Calculated properties

RuCuAl4 [I422, tetragonal]; LDA; density of states within about 0.2 eV of the Fermi level 0.492 states/eV per atom
MnGaAlSe4 [R3m, rhombohedral], two-dimensional crystal, 2 ML; PBE+D3(BJ); density of states within about 0.2 eV of the Fermi level 0.256 states/eV per atom; spin polarisation near the Fermi level 21.05 %; largest spin moment on one atom 4.001 μB